Calculated properties

According to r²SCAN+rVV10, a (112̄0)-oriented rhombohedral lanthanum gallate surface (remark: about 1.1 eV less on a face of like energy) has a semilocal electron affinity of 2.30 eV and a semilocal ionisation energy of 6.77 eV.
According to r²SCAN, CaAg5Al7 (space group Imm2) has a density of 5.55 g/cm³, an energy above competing phases of 13 meV/atom, a cohesive energy of 3.35 eV/atom and a states at Fermi level of 0.24 per eV per atom.